Computed values

Crystal; Symmetry; Functional; Remark; Result
Sr2CaSbBr3; P4/mmm; PET-OMAD-S (machine-learned potential); -; mean atomic volume 34.9 Å³ per atom
Hf2BC; Amm2; PET-MAD-S 1.6 (machine-learned potential); -; bulk elastic modulus 207 GPa
Pd10CdIn; C2/m; OFR2; doubtful; electronic DOS in a window of about ±0.4 eV centered on the Fermi energy 0.920 states/eV per atom
BaRuN; P42/mmc; GGA-PBEsol; without LO-TO splitting; highest optical phonon frequency at Γ 705 cm-1
CsTlSnF6; P312; vdW-DF3-opt2; -; me* 2.03 m_0
Sc2InAlN4; P3m1; r²SCAN; -; me* 0.27 m_0
V3Mn6Zn2Cd; Cmmm; r²SCAN; doubtful; mean atomic volume 14.7 Å³ per atom
AgHg2BS4; Pmn21; HSE; -; "unit-cell edge length a 7.849 Å; b 6.611 Å; cell length c 6.432 Å; density 6.449 g cm⁻³; avg. NN distance rNN 2.162 Å; average S nearest-neighbor distance 1.934 Å"